With r²SCAN with HSE06 band edges, we obtain for CoOs on amorphous HfO2 (remark: a learned potential made the glass; doubtful) a φ_Bp of 3.424 eV.
With r²SCAN+rVV10 with HSE06 band edges, we obtain for P-31m CdAs2O6(10-10) on Fm-3m SrF2(111) a hole barrier from the film into the substrate of 0.28 eV and an electron barrier from the substrate into the film of -4.57 eV.